Simulation summary

formula & case & method & effective number of nearest neighbors of F & mean bond length at F sites [angstrom] \\
\hline
orthorhombic HfO2 (Pbcn, nonpolar) doped with 3.12 cation% Y and 1.56 anion% F & stress-free, one quasi-random Hf31YO63F cell & r2SCAN+rVV10 & 2.9 & 2.198 \\
cation–anion codoped Pca2₁ HfO2 (Sc on 3.12% of cation sites, F on 1.56% of anion sites) & stress-free, one quasi-random Hf31ScO63F cell & r2SCAN+rVV10 & 2.9 & 2.204 \\